First-principles data

trigonal AlLaSi₂ (P3̄m1) | phonons alone in r²SCAN, at 300 K | electron λ_mfp (300 K, r2SCAN): 9.0 nm